PBEsol gives thenardite-type Ag2SO4 (010) (8.5 Å thick film) an IP of 6.1 eV. r2SCAN predicts that ordered PbS0.5Se0.5 (110) (P4mm) (12.3 Å thick film) has an IP of 4.6 eV. r2SCAN predicts that MnMoO4 (001) (P2/c) (4.7 Å thick film) (remark: not the ground state) has an IP of 5.0 eV. r2SCAN predicts that a 2D sheet of 2H β-GaSe (2-layer stack) has an IP of 5.7 eV. In the lab, GaSe (phase not stated) shows an ionisation energy of 5.4 eV. PBEsol predicts that a sheet of In2TeS (remark: doubtful) has an IP of 5.5 eV. PBE0@PBE predicts that BaHgO2 (11-20) (R-3m) (4.2 Å thick film) has an IP of 6.3 eV. PBE predicts that InGaAlAs3 (010) (Imm2) (4.1 Å thick film) has an IP of 5.1 eV. PBEsol predicts that rhombohedral LaOF (0001) (R-3m) (6.7 Å thick film) has an IP of 5.6 eV. PBE+D3(BJ) predicts that a 2D sheet of ordered WSe1.5S0.5 (Cm) (1L) (remark: doubtful) has an IP of 5.3 eV. PBE predicts that the (11-20) surface of Cd2SeTe (P3m1) (6.8 Å film) has an IP of 5.6 eV. PBE+D3(BJ) gives a 2D sheet of 1T-HfS2 (4-layer stack) an IP of 6.3 eV. HSE06@PBE gives a neutral Te vacancy (next to 3 Sb) in a sheet of Bi2Sb2Se3Te3 (20-atom cell) (remark: doubtful) an IP of 4.9 eV. PBE+D3 gives ilmenite-type MgSnO3 (11-20) (R-3) (5.2 Å thick film) an IP of 6.8 eV. HSE06@PBE gives ordered Mg0.5Zn0.5Se (11-20) (R3m) (6.1 Å thick film) an IP of 6.4 eV. vdW-DF-cx predicts that Cs2CdF4 (001) (I4/mmm) (7.4 Å thick film) has an IP of 5.5 eV. rev-vdW-DF2 gives alpha-Ga2O3 (0001) (13.5 Å thick film) an IP of 7.2 eV.